First-principles data

gaseous BCl2(PH3), name: dichloro(phosphine)boron; ωB97M-V//ωB97X-D3(BJ); B 2p AO contribution to the ionized MO (vertical ionization): 36 %; Cl 3p AO contribution to the ionized MO (vertical ionization): 20 %; H 1s AO contribution to the ionized MO (vertical ionization): 17 %; P 3p AO contribution to the ionized MO (vertical ionization): 8 %; weight of the vertical-ionisation hole orbital outside the span of the occupied free-atom shells: 16 %; root-mean-square (RMS) radius of the orbital from which the electron is removed in vertical ionization: 1.9 Å
gaseous BMeI, name: iodo(methyl)boron; ωB97M-V//ωB97X-D3(BJ); B 2p AO contribution to the ionized MO (vertical ionization): 44 %; I 5p AO contribution to the ionized MO (vertical ionization): 20 %; B 2s AO contribution to the ionized MO (vertical ionization): 18 %; H 1s AO contribution to the ionized MO (vertical ionization): 5 %; weight of the vertical-ionisation hole orbital outside the span of the occupied free-atom shells: 8 %; root-mean-square (RMS) radius of the orbital from which the electron is removed in vertical ionization: 1.8 Å
gaseous BEtCl, name: chloro(ethyl)boron; ωB97M-V//ωB97X-D3(BJ); B 2p AO contribution to the ionized MO (vertical ionization): 49 %; B 2s AO contribution to the ionized MO (vertical ionization): 19 %; Cl 3p AO contribution to the ionized MO (vertical ionization): 14 %; C 2p AO contribution to the ionized MO (vertical ionization): 7 %; weight of the vertical-ionisation hole orbital outside the span of the occupied free-atom shells: 8 %; root-mean-square (RMS) radius of the orbital from which the electron is removed in vertical ionization: 1.6 Å